(110) tetragonal La-Zn-Al compound La₃Zn₂Al surface (space group #123), 5.2 Å thick film | HISS+SOC | calculated band gap 0.00 eV
(001) orthorhombic GeSi₂ surface (space group #53), hydrogen-terminated film, 8.3 Å thick | sX-LDA | E_vac − E_CBM 3.61 eV